[HSE] CaLiAs [Pnma, no. 62], (001) face, d_slab = 11.8 Å: surface energy σ = 0.85 J m-2
[MACE-MPA-0 (machine-learned potential)] ZnCd₂MgO₄ [C2/m, no. 12], (010) face, d_slab = 4.7 Å: surface energy σ = 1.33 J m-2